Compound; Symmetry; System; Method; Remark; Result
LiRuIn2; Fm-3m; biaxially strained by +4.5% in the (110) plane, cell otherwise fixed; r2SCAN; -; computed VBM–CBM gap 0.00 eV
Cs2AuInBr6; P4/mmm; -; PET-OMAD-S (machine-learned potential); -; B0 30 GPa
HfSTe; -; free-standing 2D crystal, in-plane εxx = εyy = +2.4%; r2SCAN; doubtful; VBM depth below vacuum 5.21 eV
Cu3Zn2Al5; Cm; -1.2% uniaxial strain along [001]; PBEsol; -; "D(E) averaged from about 0.2 eV below to about 0.2 eV above EF 0.250 states/eV per atom; energy relative to the unstrained structure 0.440 meV atom⁻¹; applied uniaxial stress (σ > 0 for tension) -0.801 GPa"
SnCdO2; -; free-standing 2D crystal; PBE; -; E_f -0.93 eV/atom
Pb2ZrNbO6; P4/mmm; P = 12 GPa; r2SCAN; -; mean atomic volume 13.1 Å³ per atom
BaSrZr2O6; P4/mmm; -; PBEsol; -; "mass per unit volume 5.798 g/cm3; average nearest-neighbor distance 2.244 Å; a 4.162 Å; unit-cell parameter c 8.323 Å; minimum nearest-neighbour distance for Zr 2.054 Å"
In2Al5AsSb4P2; Cm; -; PBEsol; -; mean atomic volume 26.7 Å³ per atom